{"formula": "Se vacancy with added N close to the interface between amorphous Al2O3 and the underlying monolayer WSe2", "case": "interface 1, 1.6 Å deep in the monolayer WSe2", "xc": "HSE06+D3(BJ)", "remark": "one site in one model; shallow levels aren't counted; includes a wider rearrangement of the stack", "equilibrium charge state at EF = E_VBM of monolayer WSe2 [e]": 0.00, "net charge of the most stable defect state when the Fermi level is aligned with the CBM of the WSe2 monolayer [e]": -1}
{"formula": "interstitial H near the interface of amorphous HfO2 on monolayer WSe2", "case": "5.6 Å into the amorphous HfO2 from interface 2, bonded to 1 O at charge +1, bonded to 3 Hf at charge -1", "xc": "HISS", "remark": "one site in one model; shallow levels aren't counted", "equilibrium charge state at EF = E_VBM of monolayer WSe2 [e]": 1, "net charge of the most stable defect state when the Fermi level is aligned with the CBM of the WSe2 monolayer [e]": -1}